compound; case; functional; remark; reaction energy from the separated reactants to the separated products [eV]
β-Si₃N₄(0001) with surface densities of 6.0 NH₂/nm² and 6.0 NH/nm²; "etch step (*N)SiF3 + HCl(g) + H2O(g) → *NH + H2O(g) + SiClF3(g) (HCl breaking the last Si-N back bond, with H2O as the proton's relay; once the site has reacted with 2 HF; the site also has a dative bond), 1.50 nm² slab cell"; RPBE//r²SCAN+rVV10; "not checked against measurements; other bonds change too; the reference surface relaxed to a lower form"; -0.59